DFT results

Ba1 F1 Pt1 in R-3m, #166, conduction electrons / HSE06+SOC / thermoelectric power (TEP) at 300 K with doping of 1e+18 per cubic centimetre -365 μV K⁻¹ / thermoelectric power (TEP) at 300 K with doping of 1e+19 per cubic centimetre -179 μV K⁻¹ / thermoelectric power (TEP) at 300 K with doping of 1e+20 per cubic centimetre -53 μV K⁻¹